Calculated properties

## reaction Ta((CH3)3CN)(N(CH3)2)3(NH)* + H* → Ta((CH3)3CN)(N(CH3)2)2(NH)* + HN(CH3)2* on N-terminated ε-TaN(10-11)
rev-vdW-DF2 results
remark: a much lower path may exist
Ta-N distance in the transition state (breaking bond): 2.65 Å
N-H distance in the transition state (forming bond): 1.42 Å
magnitude of the transition state's imaginary frequency (rigid slab): 1354 cm-1
net Bader charge on the adsorbate in the transition state: -0.70 e
zero-point correction to the forward barrier: -0.03 eV